Computed values

DFT (r2SCAN) run on KLiCoS₂ (No. 14) finished: maximum local moment m_max = 2.22 μB, μ0M = 0.00 T, energy gain of the FM state over the most stable alternative spin configuration = -117 meV per magnetic atom
DFT (PBE) run on NaReO4 (P6222) finished: magnetization M = 0.00 μ_B/atom